Calculated properties

Q: What does r2SCAN give for Ta<sub>3</sub>Os (P4/mmm)?
A: The mass per unit volume is 18.02 g cm⁻³, the energy above the convex hull of competing phases is 55 meV per atom, the cohesive energy (E<sub>coh</sub>) is 8.32 eV atom⁻¹ and the DOS at the Fermi level is 0.34 per eV per atom.

Task: estimate the r2SCAN result for ordered Ga<sub>0.25</sub>Al<sub>0.75</sub> (P6<sub>3</sub>/mmc).
Answer: formation enthalpy 0.05 eV atom⁻¹

Q: What does r2SCAN give for PdSnSe (Pca2<sub>1</sub>)?
A: The magnetic moment per atom is 0.00 Bohr magnetons per atom.

Task: estimate the r2SCAN result for TaSn3Nd3PbO14 (C2/c).
Answer: lattice contribution to the thermal conductivity along a at 300 K (Boltzmann transport, r2SCAN functional) 1.65 W m⁻¹ K⁻¹, b-axis lattice thermal conductivity at 300 K from the Boltzmann transport equation with r2SCAN 1.45 W m⁻¹ K⁻¹, lattice thermal conductivity along the c axis at 300 K (BTE, r2SCAN) 1.78 W m⁻¹ K⁻¹, cutoff MFP giving half of the total lattice thermal conductivity at 300 K by the BTE with the r2SCAN meta-GGA 5.1 nm, isotopically pure average lattice thermal conductivity at 300 K (r2SCAN, BTE) 1.61 W m⁻¹ K⁻¹ and four-phonon scattering rate of heat-carrying phonons normalized to their total rate at 300 K (Boltzmann equation, r2SCAN functional) 19.0 %